Simulation summary

Task: estimate the optB86b-vdW on r²SCAN geometries result for Zn dissolved in CoSi2 (Fm-3m) (Δμi ≤ 0 and vacancy E_f ≥ 0 as the only bounds on the rich limits, no limits from other compounds) (remark: the same calculation in r2SCAN missed its lab check; this route is in doubt).
Answer: equilibrium activation energy of diffusion by Si vacancies, from its most stable site (Co-rich) 2.80 eV and equilibrium activation energy of diffusion by Si vacancies, from its most stable site (Si-rich) 3.78 eV

Task: estimate the PBEsol on r²SCAN geometries result for Cu dissolved in RhSi (Pnma) (Δμi ≤ 0 and vacancy E_f ≥ 0 as the only bounds on the rich limits, no limits from other compounds) (remark: the same calculation in r2SCAN missed its lab check).
Answer: equilibrium activation energy of diffusion by Si vacancies, from its most stable site (Rh-rich) 1.91 eV and equilibrium activation energy of diffusion by Si vacancies, from its most stable site (Si-rich) 6.37 eV

Q: What does RPBE on r²SCAN geometries give for dissolved Ge in TiSi (Pnma) (rich limits set by the pure elements or spontaneous vacancies, ignoring other compounds) (remark: the same calculation in r2SCAN missed its lab check)?
A: The equilibrium activation energy of diffusion by Si vacancies, from its most stable site (Ti-rich) is 3.75 eV and the equilibrium activation energy of diffusion by Si vacancies, from its most stable site (Si-rich) is 5.23 eV.

Task: estimate the PBEsol on r²SCAN geometries result for Ge dissolved in WSi2 (I4/mmm) (Δμi ≤ 0 and vacancy E_f ≥ 0 as the only bounds on the rich limits, no limits from other compounds) (remark: the same calculation in r2SCAN missed its lab check; may not be converged with the cell's size; this route is in doubt).
Answer: equilibrium activation energy of diffusion by Si vacancies, from its most stable site (W-rich) 2.25 eV and equilibrium activation energy of diffusion by Si vacancies, from its most stable site (Si-rich) 2.92 eV